{"formula": "compacted amorphous SiO2", "case": "one H2O molecule, at one supercell's bottleneck, ringed by 10 Si and 10 O atoms and centred 1.91 Å from the nearest atom of the empty host, with a closest H–O contact of 1.69 Å", "xc": "transition-state theory on r2SCAN+rVV10", "remark": "not checked against measurements; the glass is a bond-switching model; uncertain by an order of magnitude or more; a real film may be far more permeable", "log10 of the permeability in mol/(m s Pa) (that cell's, dilute gas, 200 °C)": -22.3, "log10 of the permeability in mol/(m s Pa) (that cell's, dilute gas, 400 °C)": -20.3, "log10 of the permeability in mol/(m s Pa) (that cell's, dilute gas, 900 °C)": -18.2}
{"formula": "a-Si4O5N2", "case": "one Cl2 molecule", "xc": "transition-state theory on PBE0-D3(BJ) on r2SCAN+rVV10 geometries", "remark": "not checked against measurements; a learned potential made the glass; for the intact gas, which may also react with the glass; uncertain by an order of magnitude or more; a real film may be far more permeable", "log10 of the permeability in mol/(m s Pa) (dilute gas, 25 °C, median over 5 cells)": -60.9, "log10 of the permeability in mol/(m s Pa) (dilute gas, 200 °C, median over 5 cells)": -44.5, "log10 of the permeability in mol/(m s Pa) (dilute gas, 400 °C, median over 5 cells)": -36.1, "log10 of the permeability in mol/(m s Pa) (dilute gas, 900 °C, median over 5 cells)": -27.6}
{"formula": "a-C:H (36 at.% H, C96H54)", "case": "one Ar atom, at the diffusion bottleneck of one model cell, within a ring of 27 carbon atoms, centred 1.47 Å from the nearest atom of the undistorted glass, with a closest contact of 2.23 Å between Ar and H", "xc": "transition-state theory on r2SCAN+rVV10", "remark": "not checked against measurements; the glass is a bond-switching model; uncertain by an order of magnitude or more; a real film may be far more permeable", "log10 of the permeability in mol/(m s Pa) (that cell's, dilute gas, 25 °C)": -49.2, "log10 of the permeability in mol/(m s Pa) (that cell's, dilute gas, 200 °C)": -36.2, "log10 of the permeability in mol/(m s Pa) (that cell's, dilute gas, 400 °C)": -29.5}
{"formula": "a-SiOCN containing 11 at.% H (Si40O40N18C10H14 cell)", "case": "one NO molecule", "xc": "transition-state theory on rev-vdW-DF2 on r2SCAN+rVV10 geometries", "remark": "not checked against measurements; the glass is a bond-switching model; the search can miss sites where the gas takes an electron or reacts; may hold only below about 10^5 Pa; uncertain by an order of magnitude or more; a real film may be far more permeable; in some cells the top is approximate, as no saddle converged, or the gas only turns or shifts at the saddle", "log10 of the permeability in mol/(m s Pa) (dilute gas, 25 °C, median over 5 cells)": -25.2}